NaSr2AcS4 (space group P2/m) was studied in r2SCAN+rVV10, where its principal component of the electric field gradient at the sodium site equals 0.029 ×10²¹ V/m², its asymmetry parameter of the electric field gradient at Na equals 0.14, its magnitude of the Na quadrupole coupling constant equals 0.074 MHz, its Na NQR frequency ν_NQR (highest line) equals 0.037 MHz, its principal component of the electric field gradient at the actinium site equals -12.8 ×10²¹ V/m² and its asymmetry parameter of the electric field gradient at Ac equals 0.24.